Calculated properties

Formula & Space group & Case & Functional & Result \\
\hline
C$_{2}$TaTi & #166 & spin-orbit: if heavy & the Boltzmann equation for a metal (on r2SCAN's electron-phonon coupling, with PBEsol's spin-orbit correction) & phonon contribution to the electrical resistivity at room temperature 15.64 micro-ohm cm; minimum over directions of the phonon-limited resistivity ρ at room temperature (r2SCAN, with SOC correction if any) 15.23 micro-ohm cm; r2SCAN electrical resistivity anisotropy ratio (max/min, including any SOC correction) 1.04; r2SCAN electron mean free path at room temperature, including any spin-orbit correction 6.3 nm; r2SCAN Drude scattering time τ of electrons at room temperature, including any SOC correction 7.8 fs; line resistivity at 8 nm linewidth and 300 K (square cross-section, r2SCAN with any spin-orbit coupling correction) 29.2 micro-ohm cm \\
AgAlBe$_{2}$MgTe$_{5}$ & #1 & - & DD-RSH-CAM with spin-orbit coupling & theoretical electronic band gap 2.75 eV \\
Cu$_{4}$Se$_{3}$TeTi & #160 & - & hybrid DFT (HSE06) & theoretical smallest valence-to-conduction band separation at the same k-point 2.10 eV; density ρ 5.81 g/cm^3; energy above the convex hull of competing phases 13 meV atom⁻¹ \\
WO3 & I-42d & (111) surface & r2SCAN+U & surface energy 0.69 J/m2 \\
TlPF6 & Pa-3 & - & the Bethe-Salpeter equation (on r2SCAN's bands) & BSE binding energy of the lowest singlet exciton 1.486 eV; first bright exciton energy above S$_{1}$ 0.000 meV; offset above S$_{1}$ of the lowest singlet exciton that is not optically dark 0.000 meV; total oscillator strength f$_{tot}$ of the first bright exciton 19.41 per nm³; oscillator strength of the first bright exciton along its strongest polarization direction 19.4 per nm³; exciton singlet–triplet splitting 1848.5 meV \\
Hf$_{3}$HgTe$_{6}$ & #160 & - & r2SCAN+rVV10 & light transmittance τ$_{v}$ of a layer of thickness 10 nm under daylight illumination 51 %; negative of the ratio of the real to the imaginary part of the permittivity at 633 nm 0.25; R(633 nm) 52 %; reflectance contrast between polarisations at 633 nm 32 points \\
CaO$_{2}$ & #64 & temperature: 600, bands: hse06, doping: 21 & Boltzmann transport at a constant relaxation time (r2SCAN's bands fitted to HSE06's, with spin-orbit coupling) & thermopower at 600 K for hole doping of 10²¹ cm⁻³ within the constant scattering time approximation 170 uV/K; m*$_{cond}$ (p = 10²¹ cm⁻³, T = 600 K) 2.50 mₑ; N$_{v}$*K* (p = 10²¹ cm⁻³, T = 600 K) 1.8; p-type PF_max (600 K, τ = 10 fs) 32.6 μW/(cm K²); peak thermoelectric power factor (PF) for holes along the most favourable axis at 600 K with a constant relaxation time of 10 fs 47.0 μW/(cm K²); thermoelectric power factor (PF) anisotropy ratio, best/worst axis, with hole doping optimised for the best axis (T = 600 K) 2.1 \\
Sc21Zr6N26 & R-3m & - & DFT (r2SCAN) & cell volume per atom 11.8 Å3/atom \\